Calculated properties

Nb5Si3 on Si(001), with segregated Al by r²SCAN with HSE06 band edges (remark: this method failed its lab check) → n-SBH 0.40 eV, p-SBH 0.72 eV
Ga2AsSb(001)/Ir2P interface by r²SCAN with HSE06 band edges (remark: this method failed its lab check) → n-SBH 0.18 eV, p-SBH 0.23 eV
amorphous Y0.8Zn0.2O1.4 on GaN by r²SCAN with hybrid band edges (remark: a learned potential made the glass; this method failed a lab check: barrier for electrons) → conduction band offset ΔE_c (positive if lower in GaN) 1.233 eV
Ti(0001)/4H-SiC(0001) contact with an interfacial F interstitial, 3.05×10¹⁴ per cm² by DFT (r2SCAN) (remark: the cell has a built-in field; a lone dopant may differ; an idealized interface; this method failed its lab check on Si and Ge) → electron barrier height 0.96 eV, p-type Schottky barrier height 1.64 eV